[MS2] Zn2Sn3O8 in #186, P dopant on an O site (P_O) (next to 3 Sn), 1 in 16: calculated gap between filled and empty levels = 0.000 eV
[r2SCAN+rVV10] BiSb3Te6 in Cm: calculated gap between filled and empty levels = 0.135 eV
[r2SCAN+D3(BJ)] ordered KSn0.5Ge0.5Sb in #156, Bi dopant on a Sn site (Bi_Sn) (site 1 of 2), 1 in 8: calculated gap between filled and empty levels = 0.000 eV
[vdW-DF-C09] ZrTiS4 in P-3m1: calculated gap between filled and empty levels = 0.022 eV